DFT results

* GeO₂ (001) [No. 96], d_slab = 7.3 Å: HSE06@PBE ionization energy 9.49 eV
* β-AlGaO₃ (100) [No. 12], d_slab = 11.8 Å: LAK (remark: doubtful: it includes the strain energy of another functional's geometry) surface energy 0.86 J/m2